Computed values

1. W in Im-3m, step along [010] on the (100) surface, unreconstructed, one layer high, from the vicinal (301) surface with terraces 4.7 Å wide: DFT (PBEsol) E_step(unrelaxed) − E_step(relaxed) per step period 40 meV, number of extra broken bonds per step period relative to the terraces (3.28 Å cutoff) 1, step-edge repeat length 3.16 angstrom, step height h 1.58 angstrom